{"formula": "trigonal strontium tin telluride (SrSn2Te3)", "sg": "P-3m1, No. 164", "case": "neutral interstitial O atom (O_{i}), supercell size: 24 atoms", "xc": "r²SCAN", "largest atomic shift in the host crystal [Å]": 0.416}
{"formula": "rhombohedral intermetallic La4AuAg2Ga(11-20) slab", "sg": "R-3m, No. 166", "case": "7.9 Å slab", "xc": "MVS", "N(E) within ~0.2 eV of E_F [states/eV per atom]": 1.029}
{"formula": "Pt2PdSn6", "sg": "P-3m1", "case": "(10-10) surface, 15.7 Å film", "xc": "GGA-PBEsol", "nearest-neighbor distance averaged over all atoms [Å]": 2.735, "separation of the film's two opposite outermost atomic planes [Å]": 14.39, "shortest interatomic distance d_min [Å]": 2.612}
{"formula": "Mg2AuAg", "case": "(110) film, about 9 Å thick, with Cu for the outermost Ag", "xc": "PBEsol+SOC", "remark": "doubtful", "N(E) within ~0.2 eV of E_F [states/eV per atom]": 0.351}
{"formula": "δ-Al3Ni2", "case": "Ge incorporated on the Ni sublattice (Ge_{Ni}), 1-in-12 replacement", "xc": "GGA-PBEsol", "N(E) within ~0.4 eV of E_F [states/eV per atom]": 0.228}
{"formula": "triclinic Ba3CaW2O6F8", "sg": "P1, No. 1", "xc": "PET-OMAD-S (machine-learned potential)", "atomic volume [Å³/atom]": 14.9}
{"formula": "Ti2MoPt", "sg": "P4/mmm", "xc": "GGA-PBEsol", "atomic volume [Å³/atom]": 15.2}
{"formula": "Sc2S3", "sg": "Fddd", "case": "Ga substituting for Sc (site 2 of 2), 1 in 16", "xc": "r²SCAN", "substitution energy [eV]": 4.56}